Simulation summary

compound	space group	system	method	density of states N(E) averaged over approximately EF ± 0.2 eV [states/eV per atom]
Ag2I3	R-3c	under 3 GPa pressure	RPBE+D3	0.966